Simulation summary

Formula, Symmetry, System, Functional, Result
tetragonal Pt3LuB, P4mm, -, BEEF-vdW, density of electronic states g(E) within roughly 0.2 eV on either side of the Fermi level 0.188 states/eV per atom
BaCa4Cd, P4/mmm, +1.5% biaxial strain in the (001) plane, DFT (LDA), density of electronic states g(E) within roughly 0.2 eV on either side of the Fermi level 1.187 states/eV per atom
orthorhombic CoFeMn2Ba2P4, C222, -, WC, density of electronic states g(E) within roughly 0.2 eV on either side of the Fermi level 0.700 states/eV per atom
tetragonal Ag2BaSi2, I4/mmm, -, DFT (r2SCAN), density of electronic states g(E) within roughly 0.2 eV on either side of the Fermi level 0.354 states/eV per atom; isotropic shear modulus μ (Hill approximation) 40.15 GPa; Young's modulus (Voigt–Reuss–Hill average) 101.2 GPa; elastic stiffness coefficient c11 114.4 GPa; elastic stiffness coefficient c12 39.25 GPa; elastic stiffness coefficient c13 52.60 GPa
Sc2TaRu3Si3, Amm2, -, hybrid DFT (HSE06), density of electronic states g(E) within roughly 0.2 eV on either side of the Fermi level 0.286 states/eV per atom
cubic WV4Ti, F-43m, -, r²SCAN+SOC, density of electronic states g(E) within roughly 0.2 eV on either side of the Fermi level 1.491 states/eV per atom
hexagonal InHf2N, P63/mmc, +2% biaxial strain in the (11-20) plane, optB88-vdW, density of electronic states g(E) within roughly 0.2 eV on either side of the Fermi level 0.370 states/eV per atom
tetragonal NiFeHfSi2, I-4m2, -, hybrid DFT (HSE06), density of electronic states g(E) within roughly 0.2 eV on either side of the Fermi level 0.298 states/eV per atom